Calculated properties

YTaRu2 in Fm-3m, No. 225 / DFT (r2SCAN) / rigidity modulus: 77 GPa / modulus of elasticity in tension: 203 GPa